Task: estimate the DFT-r2SCAN result for Li2CoF6 (space group P4_2/mnm).
Answer: energy of formation -2.52 eV/atom